Computed values

- VS2, sheet, -2.4% in-plane biaxial strain: DFT-r2SCAN (remark: doubtful) density of states within about 0.2 eV of the Fermi level 0.351 states/eV per atom, largest spin moment on one atom 0.672 μB
- tetragonal PbZnSSe (P4/mmm): DFT-PBEsol density of states within about 0.2 eV of the Fermi level 0.217 states/eV per atom, mean Fermi velocity 7.323 10⁵ m/s
- tetragonal SnCdS2 (P4/mmm), ε_[100] = +2%, uniaxial: DFT-r2SCAN density of states within about 0.2 eV of the Fermi level 0.157 states/eV per atom, mean Fermi velocity 6.862 10⁵ m/s, energy relative to the unstrained cell 1.611 meV/atom, uniaxial stress, positive in tension 1.324 GPa
- Ta (Im-3m): DFT-PBE density of states within about 0.2 eV of the Fermi level 1.304 states/eV per atom, mean Fermi velocity 6.135 10⁵ m/s
- orthorhombic AuGa3 (Amm2): DFT-r2SCAN density of states within about 0.2 eV of the Fermi level 0.324 states/eV per atom
- Fe4Co3Pd (P4/mmm): LAK density of states within about 0.2 eV of the Fermi level 0.351 states/eV per atom, spin polarisation near the Fermi level -32.84 %, largest spin moment on one atom 3.184 μB
- tetragonal TiCoNiAg (P4mm): DFT-PBE density of states within about 0.2 eV of the Fermi level 0.389 states/eV per atom, mean Fermi velocity 2.576 10⁵ m/s, spin polarisation near the Fermi level -16.76 %, largest spin moment on one atom 0.356 μB, Drude plasma energy (mean over directions) 2.488 eV, Drude plasma energy (in the basal plane) 2.401 eV
- tetragonal MgTiCo6C2 (P4/mmm), ε_[100] = +1%, uniaxial: DFT-PBE (remark: doubtful: the average over energy may be far from the value at the Fermi level itself, and can even change the other way) density of states within about 0.2 eV of the Fermi level 0.444 states/eV per atom
- NbSiC2 (P3m1), +2% biaxial strain in the (0001) plane, other dimensions held: LAK density of states within about 0.2 eV of the Fermi level 0.287 states/eV per atom
- monoclinic Pt3PdGeSi3 (Pm), ε_[010] = -2.4%, uniaxial: DFT-PBE density of states within about 0.2 eV of the Fermi level 0.246 states/eV per atom
- rhombohedral Ta3Mo3ZnGe (R3), ε_[0001] = +2.4%, uniaxial: DFT-PBE density of states within about 0.2 eV of the Fermi level 0.827 states/eV per atom, energy relative to the unstrained cell 5.759 meV/atom, uniaxial stress, positive in tension 4.694 GPa
- monoclinic Co4HfZrSi4 (C2/m), under biaxial strain of +1.5% in the (100) plane: DFT-PBE density of states within about 0.2 eV of the Fermi level 0.618 states/eV per atom, energy relative to the unstrained cell 6.275 meV/atom, mean in-plane stress, positive in tension 4.546 GPa
- ZrWSi2 (Pmmm), at 3 GPa: r2SCAN+rVV10 density of states within about 0.2 eV of the Fermi level 0.510 states/eV per atom, mean Fermi velocity 5.859 10⁵ m/s
- GaAlNAs (Pmm2), +5.4% shear strain between [001] and [100]: DFT-PBE density of states within about 0.2 eV of the Fermi level 0.168 states/eV per atom, mean Fermi velocity 4.720 10⁵ m/s, energy relative to the unstrained cell 10.58 meV/atom, shear stress 3.776 GPa
- cubic Ti (Fm-3m): DFT (LDA) density of states within about 0.2 eV of the Fermi level 1.585 states/eV per atom, mean Fermi velocity 3.773 10⁵ m/s, energy relative to the bcc structure -37.66 meV/atom
- B2 ScCu: rev-vdW-DF2 density of states within about 0.2 eV of the Fermi level 0.681 states/eV per atom, mean Fermi velocity 4.887 10⁵ m/s, shear modulus (Hill average) 41.58 GPa, Young's modulus (Hill average) 108.7 GPa, elastic constant C11 135.8 GPa, elastic constant C12 73.16 GPa
- cubic PdCd3 (Pm-3m): revTPSS density of states within about 0.2 eV of the Fermi level 0.303 states/eV per atom, mean Fermi velocity 12.20 10⁵ m/s
- PbSiCSn, sheet: RPBE density of states within about 0.2 eV of the Fermi level 0.264 states/eV per atom
- Li2HgPb (P63/mmc): DFT-PBE (remark: doubtful) density of states within about 0.2 eV of the Fermi level 0.167 states/eV per atom
- cubic PtCuNi (F-43m): DFT-PBE density of states within about 0.2 eV of the Fermi level 1.488 states/eV per atom, mean Fermi velocity 1.763 10⁵ m/s, spin polarisation near the Fermi level -75.09 %, largest spin moment on one atom 0.684 μB
- hexagonal VAl2 (P6/mmm): DFT-r2SCAN density of states within about 0.2 eV of the Fermi level 0.907 states/eV per atom, mean Fermi velocity 2.425 10⁵ m/s
- monoclinic AuCo3Sn4 (C2/m): DFT-PBEsol density of states within about 0.2 eV of the Fermi level 0.613 states/eV per atom
- B2 ZrRh: DFT-PBEsol density of states within about 0.2 eV of the Fermi level 0.932 states/eV per atom, mean Fermi velocity 5.601 10⁵ m/s
- CaCu5-type SrCu5: RPBE density of states within about 0.2 eV of the Fermi level 0.469 states/eV per atom